DFT results

According to r2SCAN+rVV10, a free-standing ZrO2 slab (parent phase: polar orthorhombic Pca21, orientation: (011), cation layers: 8) (polar axis c, with 1 NH3 taken up on each face per 38 Å² cell) (remark: not checked against measurements; it may have no barrier to the lower form; only metastable) has an average bond length of NH2 coordinated to 1 cation on the negatively polarized surface of 2.05 Å, an average Bader charge of NH2 coordinated to 1 cation on the negatively polarized surface of -0.58 e, a mean M–(μ_2-O) bond distance on the face with negative bound charge of 2.03 Å, an average partial charge (Bader) of O with cation coordination number 2 at the negative polar surface of -1.27 e, a mean M–(μ_3-O) bond distance on the face with negative bound charge of 2.11 Å and an average partial charge (Bader) of O with cation coordination number 3 at the negative polar surface of -1.31 e.